At the time-dependent r²SCAN level, silicon-III shows a main EELS peak energy (TDDFT) of 17.5 eV.

According to time-dependent LDA, Re₄RuAl₃ (P4/mmm, No. 123) has a main EELS peak energy (TDDFT) of 24.8 eV.

According to time-dependent r²SCAN, FeGeS (Pmn2₁, No. 31) has a main EELS peak energy (TDDFT) of 21.9 eV.

According to time-dependent r²SCAN, WRuB₄ (P6̄m2, No. 187) has a main EELS peak energy (TDDFT) of 26.3 eV.

At the time-dependent r²SCAN level, Re₂OsIr (P6̄m2, No. 187) shows a main EELS peak energy (TDDFT) of 30.2 eV.

According to time-dependent r²SCAN, LiRu₇N₂ (R3m, No. 160) has a main EELS peak energy (TDDFT) of 30.4 eV.

According to time-dependent LDA, zinc-blende beryllium sulphide (F4̄3m, No. 216) has a main EELS peak energy (TDDFT) of 21.6 eV.

According to time-dependent r²SCAN, Be₄SiC₃ (P4̄m2, No. 115) has a main EELS peak energy (TDDFT) of 22.6 eV.

At the time-dependent r²SCAN level, K₁₃Sr₆O₆ (P4/mmm, No. 123) shows a main EELS peak energy (TDDFT) of 2.8 eV.

According to time-dependent r²SCAN, Co₃Si₈ (Pm3̄m, No. 221) has a main EELS peak energy (TDDFT) of 20.0 eV.

According to time-dependent r²SCAN, Re₈RuOs (Pm, No. 6) has a main EELS peak energy (TDDFT) of 29.0 eV.

According to time-dependent r²SCAN, Li₅Si₂B₁₂ (P2₁/m, No. 11) has a main EELS peak energy (TDDFT) of 19.0 eV.